First-principles data

With TASK, we obtain for substitutional indium (In_Si) near the interface in an amorphous SiO<sub>2</sub>-on-InGaZnO<sub>4</sub> stack, both layers amorphous (2.1 Å into the amorphous SiO2 from interface 1, at a site bonded to 4 O) (remark: one site in one model; includes a wider rearrangement of the stack; involves a charge at which the stack's own anions bond to each other; not converged with the cell's size; its depth differs with its charge; the same calculation in HSE06 missed its lab check) a +1/-1 trap level above the valence band edge of amorphous InGaZnO<sub>4</sub> of 0.25 eV.